We ran CCSD(T)//ωB97X-D3(BJ) on the dipolar dissociation (DD) channel e⁻ + ZrClI → Cl⁻ + [ZrI]⁺ + e⁻ (gas phase) (remark: not checked against measurements) and found that its thermochemical onset at 0 K is 8.27 eV.
When the (Si_Hf–F_i) defect complex in m-hafnia (lowest-energy configuration for each charge state) is calculated with HSE06 (remark: not checked against measurements), the formation enthalpy change ΔHf of the defect (q = -1, EF = E_VBM) at -1.5% hydrostatic volumetric strain is 317 meV, the formation enthalpy change ΔHf of the defect (q = -1, EF = E_VBM) at +1.5% hydrostatic volumetric strain is -287 meV, the E_form(ε_biax = -2%) − E_form(ε_biax = 0), (001) plane, q = -1, EF = EV is 244 meV, the E_form(ε_biax = +2%) − E_form(ε_biax = 0), (001) plane, q = -1, EF = EV is -398 meV, the strain-induced shift in formation energy for charge state q = -1 with EF at the valence band maximum, uniaxial stress along [100], ε = -1% is 126 meV and the strain-induced shift in formation energy for charge state q = -1 with EF at the valence band maximum, uniaxial stress along [100], ε = +1% is -132 meV.
When a single W adatom on a free monolayer of MoS2, with one top S in 16 missing (adsorption only, no surface reaction) is calculated with HSE06+D3(BJ)//r²SCAN+rVV10 (remark: the same calculation in r2SCAN+rVV10 missed its lab check), the energy gain on adsorption of an isolated atom, E(slab) + E(free atom) − E(adatom/slab) is 5.13 eV.
We ran r²SCAN on r²SCAN+rVV10 geometries on a free-standing (001) slab of polar orthorhombic (Pca21) Hf0.5Zr0.5O2 with 2 cation layers ([001] polar axis, Hf and Zr on alternating atomic planes, adsorption of 2 H2O per face plus transfer of 1 H⁺ from the positive to the negative face in each 26 Å² cell) (remark: not checked against measurements; sensitive to the arrangement of H) and found that its vacuum level of the positively polarized surface relative to the negatively polarized surface is -0.18 eV.
We ran r²SCAN + T-matrix and Boltzmann transport on Cu_C in 4H-silicon carbide (polytype 4H, site C(k), defect charge +3, Cu off-site after relaxation, defect density 1e20 cm^-3, scattering by free carriers excluded) (remark: this method missed its lab check on dopants that give free carriers; the defect's scattering is probably a little low) and found that its avg. phonon-defect scattering rate (ΔIFC only, f = 2 THz) is 0.48 ns⁻¹, its avg. phonon-defect scattering rate (ΔIFC only, f = 3 THz) is 3.0 ns⁻¹, its avg. phonon-defect scattering rate (ΔIFC only, f = 4 THz) is 18 ns⁻¹, its avg. phonon-defect scattering rate (ΔIFC only, f = 6 THz) is 240 ns⁻¹, its avg. phonon-defect scattering rate (ΔIFC only, f = 8 THz) is 130 ns⁻¹ and its avg. phonon-defect scattering rate (ΔIFC only, f = 12 THz) is 180 ns⁻¹.
We ran r²SCAN+rVV10 on a zero-bias MIM junction of FE Hf0.5Zr0.5O2(001) (Pca2_1) with Pt(111) on both sides (8 cation planes thick, ordered alloy, fcc Pt strained to fit the film, abrupt single-domain model, polarization counted from cubic fluorite, at the interface that the polarization points away from) (remark: not checked against measurements; the electrode is strained by up to 5.7%; an electrode reconstructed) and found that its distance between the film's outermost cation plane and the first electrode plane is 3.13 Å, its electrode rumpling (first atomic layer) is 0.08 Å, its area-normalized Bader charge of the adjacent half-electrode is 0.96 e/nm², its mean Bader charge on the outermost oxygen atoms of the film is -1.11 e and its maximum height of the film's O atoms above its outermost cation plane is 1.18 Å.
When an O atom (bonded to 3 In; 3.93 Å from the defect) at interstitial H (charge -1; as H on metal; nearest metals Ga at 1.8 Å, In at 1.9 Å, Ga at 2.8 Å, In at 3.1 Å and In at 3.3 Å) in In-Ga-Zn oxide (amorphous, 2:2:1 metal atomic ratio) is calculated with r2SCAN (remark: such values missed their lab check; a learned potential made the glass; usually not the lowest form at this charge), the ¹⁷O QCC (C_Q) is 5.25 MHz and the asymmetry ηQ of the quadrupole coupling tensor is 0.32.
When B substituting for one Ru atom at a depth of 2.2 Å in Ru/Si-terminated RuSi(110) (CsCl structure) (off-site relaxation of B) is calculated with r²SCAN+rVV10 on rescaled rev-vdW-DF2 geometries (remark: the same calculation in rev-vdW-DF2 missed its lab check on pure metals), the substitution energy of B for Ru (B referenced to gas-phase BH3 minus 3/2 H2, Ru to solid Ru) is 2.05 eV and the solute segregation energy (zero at the corresponding site 4.2 Å deep, negative where this site is more stable) is -1.21 eV.
When the etch step (*N)SiF3 + HF(g) + NH3(g) → *NH + NH3(g) + SiF4(g) (HF breaking the last Si-N back bond, with NH3 as the proton's relay; once the site has reacted with 2 HF) on non-crystalline Si3N4 with areal densities of 4.3 fluorine atoms/nm² and 4.3 NH groups/nm² (four-coordinate Si site, Si-F = 1.57/1.58/1.58 Å and Si-N = 1.67 Å in the initial state, 1.67 Å bond dissociates, 1.16 nm² periodic cell) is calculated with rev-vdW-DF2//r²SCAN+rVV10 (remark: not checked against measurements; one patch of a glass that a learned potential made; one site of one small amorphous model; the surface is metastable, as it has a lower form), the coadsorption energy E_coads of both reactant molecules (negative = bound) is -1.31 eV.
When W_In in IGZO (InGaZnO4) (P2/m) (ordered Ga/Zn rows, defect charge +3, site: In, nearest neighbors: 6 × O at 2.15–2.21 Å) is calculated with r2SCAN, the avg. Bader charge (3 O sites, 1.9 Å from defect center) is -1.19 e, the avg. Bader charge (3 O sites, 2.0 Å from defect center) is -1.26 e, the avg. Bader charge (2 In sites, 3.3 Å from defect center) is 1.95 e, the avg. Bader charge (3 In sites, 3.4 Å from defect center) is 1.94 e, the avg. Bader charge (2 O sites, 3.4 Å from defect center) is -1.29 e and the Bader charge on a single In atom at 3.5 Å from the defect centre is 1.95 e.
We ran r²SCAN on r²SCAN+rVV10 geometries on a C atom (bonded to H and 2 C, and to Ru of the surface; one of 2 alike) of intact adsorbed Pt(MeCp)Me3 on bare RuAl(110) surface (1.00 nm⁻² coverage) (remark: partly dissociated, with a bond stretched by over 18%; at best metastable, as a reacted form is lower) and found that its Bader effective charge of carbon in the ground state is -0.11 e, its C Bader charge (core-hole state, incl. hole charge) is -1.13 e, its core-hole-induced increase in the adsorbate's Bader electron count (overestimates CT) is 0.87 and its peak-to-peak variation of the initial-state carbon 1s shift among like atoms is 0.11 eV.
When InGaZnO4 (R3m) with Ce on 11.1% of the Ga sites (1.4×10²¹ cm⁻³) (crystal with Ga and Zn in separate layers, periodic array of neutral dopants, at the undoped r2SCAN lattice, no spin-orbit coupling) is calculated with TASK on r²SCAN geometries (remark: not checked against measurements; dopant states pin the Fermi level, so the carrier count is an estimate), the mean energy of the minority-spin Ce f level in the conduction band (above the valence band edge) is 4.67 eV, the bottom of the minority-spin Ce f level in the conduction band (above the valence band edge) is 4.34 eV, the top of the minority-spin Ce f level in the conduction band (above the valence band edge) is 5.47 eV, the filling of the minority-spin Ce f level in the conduction band is 0.0 % and the share on Ce of the minority-spin Ce f level in the conduction band is 89 %.
We ran r²SCAN + a Boltzmann size-effect model on B2 PdIn (single-crystalline, (111) top surface, in-plane current with I ⟂ [10-1], specularity parameter p = 0 at all surfaces) (remark: not checked against measurements; its bulk resistivity comes from a calculation that missed its lab check) and found that its ρ(295 K) of a square wire, w = h = 5 nm is 26.9 μΩ cm, its ρ(295 K) of a square wire, w = h = 10 nm is 18.6 μΩ cm and its ρ(295 K) of a square wire, w = h = 20 nm is 14.3 μΩ cm.
We ran PBEsol on the band of the symmetric Hf-O stretch of O bonded to two Hf (mixed with the skeletal bend at Hf bonded to three Cl and two O; one mode per cell) at the reacting site after the step Hf-O-H* + HfCl4 → Hf-O-HfCl3* + HCl (earlier: HfCl4 binds at O-H and loses Cl as HCl, then H2O replaces the grafted group's Cl with OH, releasing HCl (three times)) on α-cristobalite SiO2(101) surface with 4.9 single silanol groups per nm² (1.6 nm² supercell) (remark: the product may have lower forms) and found that its average interatomic distance in the bonds that stretch is 1.954 Å.
We ran rev-vdW-DF2 on MoO(OH)* on tetragonal MoSi2(110) (Mo/Si termination) and found that its adsorbate net charge from Bader charge analysis is -0.77 e, its adsorption-induced work function shift Δφ for a surface area of 1.25 nm² per adsorbate is -0.28 eV and its highest harmonic vibrational frequency of the adsorbate is 3716 cm^-1.
When a free-standing (010) film of 6 cation layers cut from polar orthorhombic (Pca21) ZrO2 (polar axis c, with 2 NH3 taken up on each face per 27 Å² cell) is calculated with HSE06 on r²SCAN+rVV10 geometries (remark: not checked against measurements), the surface formation energy (mean of both faces, relative to the crystal and free NH3 at 0 K) is 0.82 J/m², the energy with respect to the bulk monoclinic (P21/c) phase and isolated NH3 at 0 K is 292.3 meV per cation, the E(parent bulk) − E(monoclinic P21/c bulk) is 62.7 meV per cation and the mean NH3 uptake energy per molecule, relative to the adsorbate-free film (negative if downhill) is -0.772 eV.
We ran r2SCAN on the hexagonal stacking band of 4 layers on (111) in boron arsenide (BAs) (F-43m) (for the two interfaces together) (remark: not checked against measurements) and found that its fault energy per unit area is 139 mJ/m² and its unrelaxed fault energy is 156 mJ/m².
When ZrO2:Zn (Pca2₁, 9.38% cation-site substitution, 4.69% of O sites vacant for charge balance) (σ = 0, Zr29Zn3O61 SQS (one configuration), homogeneous P reversal through Pbcm, O anions traversing the metal planes) is calculated with r²SCAN+rVV10, the V‡ per cation site is 33.40 Å³ and the calculated band gap (at the transition state) is 3.49 eV.
When an In atom (bonded to 5 O at 2.10 to 2.25 Å) in a-InZnO (In:Zn = 2:1) (defect-free quenched configuration #1) is calculated with LAK on r²SCAN geometries (remark: such values missed their lab check, which had only other elements; a learned potential made the glass; the sign means little, as η is near 1), the nuclear quadrupole interaction constant C_Q(¹¹⁵In) is -178 MHz.
We ran r²SCAN-D4//ωB97X-D3(BJ) on the gas-phase dissociative ionization e⁻ + Hf(MeCp)Me → Hf(MeCp)⁺ + CH3 + 2 e⁻ (remark: not checked against measurements; a ground state's spin is unsure) and found that its thermochemical onset at 0 K is 8.77 eV.
We ran rev-vdW-DF2 on TiCl4 on the bare tungsten (110) surface (intact molecule, surface coverage 0.88 nm^-2) (remark: at best metastable, as a reacted form is lower in r2SCAN+rVV10) and found that its shortest adsorbate–surface Ti–W distance is 2.71 Å.
We ran r²SCAN+rVV10 on a full inhibitor layer of pentanenitrile (bound by BuCN + H* → C5H10N*) on OH-terminated amorphous Al2O3 (7.2 OH nm⁻²) (surface cell area 1.11 nm², 4.5 molecules nm⁻²) (remark: one patch of a glass that a learned potential made; sensitive to the site; the slab has a lower form; this layer may not form) and found that its diameter of the largest hole left once the weakest-bound molecule is removed is 1.9 Å.
We ran PBEsol on orthorhombic Pca2_1 ZrO2 with Gd and Ti on 12.5% and 6.25% of the cation sites and compensating V_O on 3.12% of the O sites (fully relaxed, one Zr26Gd4Ti2O62 special quasirandom structure (SQS), single-domain, x_1 along the long axis and x_3 along P, with P referenced to fluorite) (remark: not checked against measurements; the polar phase is strongly distorted) and found that its e33 piezoelectric coefficient is -0.61 C/m², its e31 piezoelectric coefficient is -0.42 C/m², its e32 piezoelectric coefficient is -0.53 C/m², its e15 piezoelectric coefficient is 0.06 C/m² and its e24 piezoelectric coefficient is 0.81 C/m².
When the fcc Cu(111) / hcp Ru(0001) junction (listed from the bottom up, matched at 16:13 surface cells, strained by up to 1.9%, each crystal's close-packed rows turned from the last one's by 14°) is calculated with RPBE (remark: the same calculation in r2SCAN missed its lab check; an idealized interface), the adhesion work of Ru atop Cu is 2.65 J/m².
When ring opening of adsorbed cyclo[C(CC)CCCCHCH] to CCHCHC(CC)CC* on Ru(10-11) is calculated with harmonic transition-state theory on optB88-vdW//rev-vdW-DF2 (remark: the same calculation in rev-vdW-DF2 missed its lab check on barriers), the base-10 logarithm of the forward reaction rate constant in s⁻¹ at 200 °C is 4.9, the base-10 logarithm of the forward reaction rate constant in s⁻¹ at 300 °C is 6.3, the base-10 logarithm of the forward reaction rate constant in s⁻¹ at 400 °C is 7.4 and the log10 of the reverse rate constant in s⁻¹ at 300 °C is -0.3.
When Si–N bond cleavage in Si(NHSiH3)(NH2)2-NH2 (silicon nitride cluster model) via acid hydrolysis with aqueous H3O⁺ (extra explicit waters: 3, etchant: 1 M, mechanism: associative) is calculated with PBE0-D3(BJ)/SMD//B3LYP-D4 (remark: this method missed its lab check; in ωB97M-V/SMD it lies below a neighboring minimum, so is no barrier from that side), the ΔG of TS2 vs. separated reactants (H transfer, 25 °C) is -19.1 kJ mol⁻¹ and the TS3 Gibbs energy vs. free reactants (2 H transfers, 25 °C) is -12.3 kJ mol⁻¹.
When substitutional defect I_Te in an unsupported 2H-MoTe2 sheet one monolayer thick is calculated with HSE06, the highest stable charge state is 1 e and the lowest accessible stable charge state q is -1 e.
When the Si + S system (two neutral atoms in free space) (lowest electronic state found, unrestricted calculation) is calculated with scalar-relativistic r²SCAN, the ⟨S**2⟩ at r = 0.125 Å is 0.00, the ⟨S**2⟩ at r = 0.15 Å is 0.00, the ⟨S**2⟩ at r = 0.2 Å is 0.00, the ⟨S**2⟩ at r = 0.25 Å is 0.00, the ⟨S**2⟩ at r = 0.3 Å is 2.01 and the ⟨S**2⟩ at r = 0.35 Å is 2.01.
We ran PW6B95-D3(BJ)//ωB97X-D3(BJ) on the gas-phase reaction Al(CH3CH(CH3)O)(CH3)2 + SiH(OSiH3)3 → Al(Si(OSiH3)3)(CH3)2 + CH3CH(CH3)OH (second reactant: a molecular model of a hydride; surface modeled: silica) (remark: not checked against measurements; another of the model's groups binds in the highest saddle, which may lie too low) and found that its enthalpy of the singlet transition state for step 1 of 2 relative to the separated reactants at 298 K is 66.9 kJ mol⁻¹.
We ran r²SCAN+rVV10 on the reaction Mo(PhEt)2 → C16H19Mo* + H* (by C-H scission, on the surface's metal atoms; Mo(PhEt)2 = bis(ethylbenzene)molybdenum) at a full inhibitor layer of pyridine (bound by pyridine → C5H4N* + ½ H2; 4.5 per nm²) on bare TiN(100) surface (1.78 nm² surface unit cell) (remark: its electronic state is in doubt; other bonds change too; the inhibitors move aside, over an unknown barrier) and found that its C–H distance of the forming or breaking bond in the activated complex is 1.80 Å, its H–Ti distance of the forming or breaking bond in the activated complex is 2.64 Å and its C–Ti distance of the forming or breaking bond in the activated complex is 2.68 Å.
We ran r2SCAN on O vacancy in the vicinity of the a-InGaZnO4/a-SiO2 interface (model no. 2) (1.8 Å into the amorphous SiO2 from interface 1, total charge 0, reaction: Si-Si + H2O → Si-OH + H-Si) (remark: one path at one site in one model; the bonds that change differ from those named; may include a change elsewhere in the stack; not checked against measurements) and found that its EFS − EIS is -2.27 eV.
When a surface Si atom (bonded to 4 Ni and Si, and to Cl and Mo of the adsorbate; level with the adsorbate-free surface's top heavy atom) beside intact adsorbed MoCl5 on bare NiSi (010) substrate (Pnma axes, b < a, c) (0.89 nm⁻² coverage) is calculated with PBEsol ΔSCF on r²SCAN+rVV10 geometries (remark: its lab check passed, but had no case like this; the thin slab distorts; the surface is metastable, as it has a lower form; partly dissociated, with a bond stretched by over 18%; at best metastable, as a reacted form is lower), the binding energy Eb of the silicon 2p3/2 level with respect to the Fermi energy after calibration to one experimental line is 100.18 eV and the XPS chemical shift of Si 2p3/2 from the substrate component is 0.41 eV.